Computed values

At the mBJ level, InB2N2P [I-4m2] shows a hole conductivity effective mass (directional harmonic mean) of 0.427 m₀. At the GGA-PBEsol level, tetragonal HgMg4S5 [#119] shows a frequency of the lowest Γ-point optical mode (negative values denote imaginary frequencies) of 34.17 cm⁻¹, an average electronic part of the relative permittivity of 4.916, a zero-frequency electronic refractive index (directional average) of 2.217 and an optical birefringence (extraordinary minus ordinary) of -0.061. At the r²SCAN level, tetragonal LuGeS [#129] shows a C33 of 169.6 GPa, a C44 of 40.10 GPa, a Poisson's ratio from the Hill-averaged bulk and shear moduli of 0.228, a longitudinal wave speed cL in a polycrystal of 4.676 km s⁻¹, a polycrystalline transverse sound velocity of 2.776 km s⁻¹ and an elastic Debye temperature θD of 339.0 K. At the GGA-PBEsol level, rhombohedral Sn2Ge3 [#160] shows a heat of formation of 0.04 eV per atom. At the HISS level, Ti6In2N [Fm-3m] shows a density of states within about 0.2 eV of the Fermi energy of 0.932 states/eV per atom. At the GGA-PBEsol level, orthorhombic RuRhAl [#63] (on the lattice of RuCoAl) shows a density of states within about 0.2 eV of the Fermi energy of 1.013 states/eV per atom. According to r²SCAN, rhombohedral Mn2InSbO6 [#146] (remark: not the ground state) has a heat of formation of -1.80 eV per atom. According to r²SCAN, trigonal BaCu2GeS4 [#152] has a frequency of the lowest Γ-point optical mode (negative values denote imaginary frequencies) of 48.51 cm⁻¹, an average electronic part of the relative permittivity of 7.030 and a zero-frequency electronic refractive index (directional average) of 2.651.